DFT results

At the rev-vdW-DF2 level, a single Cu atom adsorbed on monolayer 1T-SnS2 (unreacted with the surface) (remark: the same calculation in r2SCAN+rVV10 missed its lab check) shows an atomic binding energy to the surface, referenced to the atom in vacuum (positive if bound) of 2.93 eV.

According to RPBE, a Ti monomer on bare TaC(100) (unreacted with the surface) (remark: the same calculation in r2SCAN+rVV10 missed its lab check) has an atomic binding energy to the surface, referenced to the atom in vacuum (positive if bound) of 3.35 eV.